Calculated properties

With DFT (PBEsol), we obtain for cubic Li₂InSn (Fm3̄m) (at 8 GPa) (remark: doubtful) a mean Fermi speed of 11.91 10⁵ m/s.
With revTPSS, we obtain for trigonal WMoB (P3m1) (remark: doubtful: it includes the strain energy of another functional's geometry) an E_f of -0.17 eV atom⁻¹.
With r2SCAN meta-GGA, we obtain for InGa3Al2Sb6 (Cm) a density of 5.095 g cm⁻³, a mean nearest-neighbour distance of 2.673 Å, a unit-cell edge length a of 22.78 Å, a cell parameter along the b axis of 4.387 Å, a length of lattice vector c of 7.230 Å and a ∠(a, c) of the conventional cell of 90.04 degrees.
Calculations on tetragonal LuScO₂Br₂ (P4mm) (ε_biax = -1.2% in the (001) plane) with SevenNet-l3i5+D3(BJ) (machine-learned potential) yield a mean atomic volume of 18.5 Å³ per atom.
Calculations on monoclinic Nb₂W₃ (C2/m) with r2SCAN meta-GGA yield a computed band gap E_g of 0.00 eV.
With PBE+D3(BJ), we obtain for HfSnS3Se (P3m1) a mean atomic volume of 22.9 Å³ per atom.
With HSE06@PBE, we obtain for tetragonal HfGeO₄ (hafnium germanate) (P4̄m2) a computed direct gap E_g,dir of 2.371 eV.
With WC, we obtain for rhombohedral MnSe (manganese monoselenide) (R3̄m) a computed band gap E_g of 0.35 eV. In experiments on MnSe (NaCl type, Fm-3m), the band gap is 2.5 eV.
Calculations on an ultrathin sheet of BiTeI (bismuth tellurium iodide) (+2% equibiaxial in-plane strain) with r2SCAN meta-GGA (remark: doubtful) yield an ionisation energy of 6.33 eV.
With DFT (PBEsol), we obtain for monoclinic MnFe₄Co₃ (Pm) a distance from manganese to the closest atom in its first coordination shell of 2.427 Å and a longest Mn–neighbour distance in the first coordination sphere of 2.445 Å.
With PET-MAD-S 1.6 (machine-learned potential), we obtain for CdHgZnTe3 (P3m1) an arithmetic mean of the Voigt and Reuss shear moduli of 15.67 GPa, a Hill-averaged Young's modulus of 41.70 GPa, a C11 of 64.38 GPa, a C12 of 29.44 GPa, a C13 of 27.04 GPa and a C33 of 74.55 GPa.
With GLLB-SC, we obtain for Sn2Ge2SeTe3 (Pm) (+1% biaxial strain in the (001) plane, other dimensions held) a computed band gap E_g of 0.93 eV.
Calculations on an ultrathin sheet of SnSe (stannous selenide) (+1.5% equibiaxial in-plane strain) with DFT (PBEsol) yield a computed band gap E_g of 0.84 eV.
Calculations on orthorhombic Fe₇Pt₈Ni (Cmmm) with LDA (VWN) yield a DOS within ~0.4 eV of E_F of 0.960 states/eV per atom, a spin polarisation in the vicinity of the Fermi level of -27.68 % and a largest on-site spin moment of 2.859 μ_B.
With PW91, we obtain for monoclinic IrNi₇Si₈ (Cm) a mean atomic volume of 12.7 Å³ per atom.
With DFT (PBEsol), we obtain for rhombohedral KClF₂ (R3̄m) a mean atomic volume of 17.4 Å³ per atom.
Calculations on cubic ordered Sc₀.₇₅Al₀.₂₅N (Pm3̄m) with r2SCAN meta-GGA yield a computed band gap E_g of 0.81 eV.
Calculations on tetragonal TaTiRu₂ (P4/mmm) with DFT-LDA yield a mean Fermi speed of 3.278 10⁵ m/s.
With DFT (PBEsol), we obtain for tetragonal ordered Ge₂.₅Si₀.₅N₄ (I4̄) (ε_biax = +2.4% in the (001) plane) a total energy per atom referenced to zero strain of 10.44 meV atom⁻¹ and a mean in-plane normal stress in the tension-positive convention of 6.543 GPa.
Calculations on HfSn3Se8 (I-42m) with DFT (PBEsol) yield a mean atomic volume of 24.9 Å³ per atom.
With PET-MAD-S 1.6 (machine-learned potential), we obtain for trigonal Ga₂SbI (P3m1) (remark: doubtful: it includes the strain energy of another functional's geometry) an E_f of -0.10 eV atom⁻¹.
With r2SCAN meta-GGA, we obtain for tetragonal Ba₂RuNbO₆ (P4/mmm) (under uniaxial strain of +3% in the [110] direction) a DOS within ~0.2 eV of E_F of 0.210 states/eV per atom, a spin polarisation in the vicinity of the Fermi level of -72.65 %, a largest on-site spin moment of 0.892 μ_B, a total energy per atom referenced to zero strain of 8.766 meV atom⁻¹ and a uniaxial stress (+ tensile, − compressive) of 7.227 GPa.
Calculations on trigonal ordered Mg₀.₅Zn₀.₅O (P3m1) (ε_biax = -2% in the (0001) plane) with DFT-LDA yield a computed band gap E_g of 1.45 eV. In the lab, Mg0.5Zn0.5O (alloy) shows a band gap of 4.5 eV (film).
Calculations on rhombohedral ordered Sn₀.₃Si₀.₂Ge₀.₅ (R3m) (under uniaxial strain of -0.8% in the [0001] direction) with DFT (PBE) yield an average transverse strain of 0.148 %.